First-principles data

According to rev-vdW-DF2, AlH(iPr-amd) adsorbed on Al/Ni-terminated NiAl(110) (iPr-amd: N,N'-diisopropylacetamidinate) has a nearest-neighbour Al_ads–Ni_surf distance of 2.38 Å, a shortest aluminum-aluminum bond from adsorbate to surface of 2.89 Å, a nearest-neighbour H_ads–Ni_surf distance of 1.55 Å, an Al-C bond length of the adsorbed species of 2.35 Å, a r_max(C–C), adsorbate-internal bonds of 1.53 Å and a r_max(Al–N), adsorbate-internal bonds of 1.93 Å.